{"compound": "C11b FeAl2", "method": "r2SCAN meta-GGA", "DOS at the Fermi level [per eV per atom]": 0.007}
{"compound": "Sr2Ce2Ge2O", "space_group": "I4/mmm", "method": "r2SCAN meta-GGA", "shortest Ce–O distance [Å]": 2.41, "shortest Sr–O distance [Å]": 2.99, "shortest Ce–Ge distance [Å]": 3.19}